subsurface interstitial N under the Si/Ti-terminated C54-TiSi2(131) surface (axes a < b < c, the most weakly bound atom of an adsorbed layer of 5.4 N atoms/nm² (4 per cell), with the others left on the surface, most stable site 2.15 to 4.3 Å deep) was studied in rev-vdW-DF2, where its maximum displacement d$_{max}$ of any host atom in response to all N in the supercell equals 0.44 Å and its host-lattice strain energy per cell due to all N atoms equals 1.79 eV.